DFT results

ilmenite-type zinc metatitanate, +3% biaxial strain in the (0001) plane, other dimensions held; mBJ (remark: doubtful); hole conductivity effective mass (directional harmonic mean): 2.016 m₀
Cs2NiBrCl5 (#107), +2.4% biaxial strain in the (001) plane, other dimensions held; sX-LDA (remark: doubtful); hole conductivity effective mass (directional harmonic mean): 2.191 m₀
C7H6ClNO2 (P-1), at 1.5 GPa; DFT (LDA); hole conductivity effective mass (directional harmonic mean): 2.371 m₀
C2Cl4N3P (#63), at 1 GPa; DFT (LDA); hole conductivity effective mass (directional harmonic mean): 1.354 m₀
double perovskite Ca2LaNbO6, -1% uniaxial strain along [001]; DFT (r2SCAN); hole conductivity effective mass (directional harmonic mean): 3.029 m₀; ΔE vs. the undeformed cell: 0.635 meV/atom; uniaxial normal stress (compression negative): -1.308 GPa
lithium calcium lead chloride (Li2CaPbCl6) (#146); DFT (LDA); hole conductivity effective mass (directional harmonic mean): 2.372 m₀
ordered Mg0.25Cd0.25Hg0.5Te (#156); DFT (r2SCAN); hole conductivity effective mass (directional harmonic mean): 0.111 m₀
ordered Si0.5Ge2.5N4 (#6), +5.4% shear strain between [001] and [010]; DFT (LDA) (remark: doubtful); hole conductivity effective mass (directional harmonic mean): 7.290 m₀